Computed values

| Formula | Symmetry | Method | Result |
|---|---|---|---|
| F$_{7}$Mg$_{2}$Na$_{3}$ | I4/mmm | r²SCAN | NN Mg–F separation 1.93 Å; NN Na–F separation 2.18 Å |
| Al$_{4}$Au$_{5}$Cu | Immm | r²SCAN | NN Cu–Al separation 2.41 Å; NN Au–Al separation 2.54 Å |
| Nb$_{14}$RhZn | Cmmm | r²SCAN | NN Nb–Rh separation 2.76 Å; shortest Nb–Nb distance 2.78 Å; NN Nb–Zn separation 2.81 Å |
| CaCoZn3 | Cmcm | r²SCAN | shortest Co–Co distance 2.45 Å; NN Co–Zn separation 2.47 Å; NN Ca–Zn separation 2.99 Å |
| La$_{3}$O$_{6}$Pb | R$\bar{3}$ | r²SCAN | NN Pb–O separation 2.21 Å; NN La–O separation 2.35 Å |
| C$_{12}$H$_{11}$Cl$_{2}$N$_{3}$Zn | P$\bar{1}$ | r²SCAN+rVV10 | NN N–H separation 1.01 Å; NN C–H separation 1.08 Å; NN C–N separation 1.30 Å; NN Zn–N separation 2.03 Å; NN Zn–Cl separation 2.20 Å |
| As$_{2}$HfNi$_{2}$Y | P6$_{3}$/mmc | r²SCAN | NN Ni–As separation 2.35 Å; NN Hf–Ni separation 2.66 Å; NN Y–As separation 2.93 Å |
| Al$_{2}$B$_{2}$O$_{7}$Sr | R32 | r²SCAN | NN B–O separation 1.37 Å; NN Al–O separation 1.68 Å; NN Sr–O separation 2.55 Å |
| La$_{6}$Pd$_{2}$Sn | Immm | r²SCAN | shortest Pd–Pd distance 2.84 Å; NN La–Pd separation 2.87 Å; NN La–Sn separation 3.28 Å |
| Au$_{3}$Zn$_{5}$ | Cmmm | r²SCAN | NN Au–Zn separation 2.67 Å; shortest Zn–Zn distance 2.75 Å |
| CsLiUBr6 | P-31c | r²SCAN+U | NN Li–Br separation 2.78 Å; NN U–Br separation 2.79 Å; NN Cs–Br separation 3.64 Å |
| NNi$_{3}$Pd | Cmmm | r²SCAN | NN Ni–N separation 1.85 Å; NN Ni–Pd separation 2.65 Å |
| MgSe2 | C2/m | r²SCAN+rVV10 | shortest Se–Se distance 2.38 Å; NN Mg–Se separation 2.71 Å |
| Au$_{7}$Si$_{4}$Y$_{3}$ | C2/m | r²SCAN | NN Au–Si separation 2.47 Å; NN Y–Si separation 3.06 Å |
| Ge$_{2}$Ir$_{2}$TaV | Pm | r²SCAN | NN Ir–Ge separation 2.50 Å; NN V–Ir separation 2.50 Å; NN Ta–Ir separation 2.56 Å |
| Ge$_{4}$NbNi$_{2}$Zr | P4mm | r²SCAN | NN Ni–Ge separation 2.36 Å; shortest Ge–Ge distance 2.62 Å; NN Nb–Ge separation 2.75 Å; NN Zr–Ge separation 2.80 Å |
| Sn$_{2}$Y$_{3}$ | P4/mbm | r²SCAN | shortest Sn–Sn distance 3.01 Å; NN Y–Sn separation 3.14 Å |
| InPt$_{2}$Sc$_{2}$ | P4/mbm | r²SCAN | NN Sc–Pt separation 2.73 Å; NN Pt–In separation 2.95 Å |
| Au$_{6}$InSb$_{2}$Sr | Cmcm | r²SCAN | NN Au–Sb separation 2.66 Å; shortest Au–Au distance 2.73 Å; NN Au–In separation 2.78 Å; NN Sr–Au separation 3.30 Å |
| Cl$_{6}$LiNaZn$_{2}$ | C2/c | r²SCAN+rVV10 | NN Zn–Cl separation 2.22 Å; NN Li–Cl separation 2.46 Å; NN Na–Cl separation 2.70 Å |
| TaW$_{3}$ | Cmmm | r²SCAN | shortest W–W distance 2.72 Å; shortest Ta–Ta distance 2.77 Å |
| Cr$_{2}$GdO$_{8}$Y | I$\bar{4}$m2 | r²SCAN+U | NN Cr–O separation 1.69 Å; NN Y–O separation 2.31 Å; NN Gd–O separation 2.34 Å |
| CaO$_{13}$P$_{3}$V$_{3}$ | P2$_{1}$ | r²SCAN+U | NN P–O separation 1.52 Å; NN V–O separation 1.87 Å; NN Ca–O separation 2.42 Å |
| Ga$_{3}$La$_{2}$Sn$_{3}$ | Pmmm | r²SCAN | NN Ga–Sn separation 3.08 Å; shortest Ga–Ga distance 3.11 Å; shortest Sn–Sn distance 3.21 Å; NN La–Ga separation 3.22 Å |
| AlHf$_{2}$Sn$_{3}$ | Amm2 | r²SCAN | NN Al–Sn separation 2.88 Å; NN Hf–Sn separation 2.92 Å |
| Ag$_{5}$As | Cmmm | r²SCAN | shortest Ag–Ag distance 2.89 Å; NN Ag–As separation 2.89 Å |
| CuCr$_{2}$O$_{7}$·2H$_{2}$O | P2$_{1}$/c | r²SCAN+U+rVV10 | NN O–H separation 0.98 Å; NN Cr–O separation 1.58 Å; NN Cu–O separation 1.95 Å |
| FGaO | Fddd | r²SCAN | NN Ga–F separation 1.94 Å; NN Ga–O separation 2.00 Å |
| CeTl2Se2Cl2 | I4/mmm, tetragonal | r²SCAN+rVV10 | NN Ce–Cl separation 2.66 Å; NN Ce–Se separation 2.78 Å; NN Tl–Cl separation 3.15 Å |
| Dy$_{2}$N$_{4}$SmY | P2/m | r²SCAN | NN Dy–N separation 2.44 Å; NN Y–N separation 2.47 Å; NN Sm–N separation 2.49 Å |
| Al$_{24}$Pt$_{9}$Sr$_{4}$ | P$\bar{1}$ | r²SCAN | NN Pt–Al separation 2.52 Å; NN Sr–Al separation 3.13 Å |
| IrLaPdSn$_{2}$ | P2$_{1}$/m | r²SCAN | NN Ir–Sn separation 2.58 Å; NN Pd–Sn separation 2.66 Å; NN La–Pd separation 3.26 Å |